DFT results

a 4-atom W nanocluster on the clean surface of hexagonal La$_{2}$O$_{3}$, (0001) orientation (most stable isomer lying flat on the surface) was studied in r2SCAN+rVV10, where its shortest W-W distance in the cluster equals 2.37 angstrom, its nearest-neighbor distance to a surface O atom equals 1.99 angstrom, its Bader net charge on the supported cluster (positive = electron-deficient) equals 0.55 e, its net Hirshfeld spin moment of the cluster equals 1.7 μ_B and its cluster/support interaction energy with the isolated cluster kept at its adsorbed geometry (positive for attraction) equals 6.86 eV.